First-principles data

| Crystal | Space group | System | Theory | Electron work function [eV] |
|---|---|---|---|---|
| orthorhombic intermetallic NiGa$_2$ | Immm, #71 | (100) facet, no spin | r2SCAN meta-GGA | 4.72 |
| orthorhombic NaY$_2$S$_3$ (sodium yttrium sulfide) | Immm, #71 | (010) facet | r2SCAN meta-GGA | 2.14 |
| rhombohedral LuScSb$_2$ (lutetium scandium antimonide) | R$\bar{3}$m, #166 | (10$\bar{1}$4) facet | r2SCAN+rVV10 | 4.26 |
| TaSb2 | C2/m | (10-1) surface | r2SCAN meta-GGA | 4.86 |
| MgSiB2 | P42/mmc | (211) surface | r2SCAN meta-GGA | 3.13 |
| tetragonal GeMo$_2$O$_6$ | P4$_2$/mnm, #136 | (110) facet | r2SCAN meta-GGA | 5.71 |
| Sr6Ru5O18 | P21/c | (001) surface | r2SCAN meta-GGA | 4.19 |
| hexagonal Nb$_3$Mo$_2$Si$_3$C | P6$_3$/mcm, #193 | (11$\bar{2}$2) facet | r2SCAN meta-GGA | 4.32 |
| BaCuSi | P213 | (110) surface | DFT (PBEsol) | 2.17 |
| orthorhombic intermetallic Mn$_2$FeRh$_4$Pb | Pmmn, #59 | (001) facet | r2SCAN meta-GGA | 4.30 |
| ThOs2P2 | C2/c | (110) surface | r2SCAN meta-GGA | 4.77 |
| tetragonal intermetallic Fe$_4$Co | I4/mmm, #139 | (101) facet | r2SCAN meta-GGA | 3.88 |